First-principles data

1. In$_{2}$MgSiN$_{4}$ (I-42m): GGA-PBEsol Debye characteristic temperature from elastic data 518.5 K
2. CaAg$_{2}$Br$_{4}$ (C2/m): r²SCAN Debye characteristic temperature from elastic data 130.7 K